Simulation summary

Calculations on an O vacancy with Mg in place of Hf beside it near the interface of amorphous HfO2 on amorphous In2O3 (0.6 Å into the amorphous In2O3 from interface 1) with HSE (remark: one site in one model; the glass itself may hold the carrier; a nearby site is lower; a lower state of another sort isn't counted; involves a charge at which the stack's own anions bond to each other; this method missed its lab check) yield a thermodynamic charge-state transition energy (+2/0) measured from the valence band top of amorphous In$_{2}$O$_{3}$ of 1.43 eV.